When a phosphorus-for-antimony substitution (next to 3 Ga and 1 In) in InGa₅Sb₆ (No. 3) (site fraction 1/12) is calculated with HSE06, the theoretical widest gap near the Fermi level is 0.523 eV and the theoretical gap between filled and empty levels is 0.523 eV.